Simulation summary

DFT-PBEsol gives Hg4ZnSeTe4 (R3m) a volume of 32.2 Å³ per atom. SCAN predicts that Mg3Cu5 (C222) has a density of states within about 0.2 eV of the Fermi level of 0.303 states/eV per atom. DFT-PBE gives a nanosheet of GaSe (isotropic in-plane strain of -1.2%) an electron affinity of 3.79 eV. DFT-PBEsol predicts that CoCu (P3m1) (keeping the CoAl lattice) has a mean distance to the nearest neighbour of 2.490 Å and a mean distance from the Cu site to its 12 nearest neighbours of 2.628 Å.